Simulation summary

Formula  Case  Functional  Remark  Result
amorphous ZnSnO3  one H2 molecule  transition-state theory on rev-vdW-DF2 on r2SCAN+rVV10 geometries  not checked against measurements; a learned potential made the glass; for the intact gas, which may also react with the glass; uncertain by an order of magnitude or more; a real film may be far more permeable; in some cells one of the path's saddles is unconfirmed, so the barrier may be too low, or a lower path may be missing, or the gas reacts beyond the saddle, or the energy may include a settling of the glass  base-10 logarithm of the dilute-gas permeability P in mol/(m s Pa) at 25 °C, median across 3 cells -44.9; base-10 logarithm of the dilute-gas permeability P in mol/(m s Pa) at 200 °C, median across 3 cells -33.4; base-10 logarithm of the dilute-gas permeability P in mol/(m s Pa) at 400 °C, median across 3 cells -27.6
BSG oxide with a 4:15 B-to-Si atomic ratio (simulation cell Si₃₀B₈O₇₂)  one CO2 molecule  transition-state theory on r2SCAN on r2SCAN+rVV10 geometries  not checked against measurements; the glass is a bond-switching model; may hold only below about 10^4 Pa; uncertain by an order of magnitude or more; a real film may be far more permeable  base-10 logarithm of the dilute-gas permeability P in mol/(m s Pa) at 25 °C, median across 5 cells -34.9
amorphous La2Si2O7  one triplet O2 molecule, at one cell's bottleneck, in a ring of 4 La and 4 O atoms, centred 1.38 Å from the nearest atom of the undisturbed glass, closest contact O to O 2.40 Å  transition-state theory on r2SCAN+rVV10  not checked against measurements; a learned potential made the glass; bonds of the glass change; the search can miss sites where the gas takes an electron or reacts; uncertain by an order of magnitude or more; a real film may be far more permeable  log10 of that cell's dilute-gas permeability in mol/(m s Pa) at 25 °C -44.1; log10 of that cell's dilute-gas permeability in mol/(m s Pa) at 200 °C -33.5; log10 of that cell's dilute-gas permeability in mol/(m s Pa) at 400 °C -28.0; log10 of that cell's dilute-gas permeability in mol/(m s Pa) at 900 °C -22.4
a-CaMgSi₂O₆  one H2 molecule  transition-state theory on rev-vdW-DF2 on r2SCAN+rVV10 geometries  not checked against measurements; a learned potential made the glass; uncertain by an order of magnitude or more; a real film may be far more permeable; in some cells a lower path may be missing, or one of the path's saddles is unconfirmed, so the barrier may be too low  base-10 logarithm of the dilute-gas permeability P in mol/(m s Pa) at 25 °C, median across 5 cells -33.7; base-10 logarithm of the dilute-gas permeability P in mol/(m s Pa) at 200 °C, median across 5 cells -26.3; base-10 logarithm of the dilute-gas permeability P in mol/(m s Pa) at 400 °C, median across 5 cells -22.6; base-10 logarithm of the dilute-gas permeability P in mol/(m s Pa) at 900 °C, median across 5 cells -18.8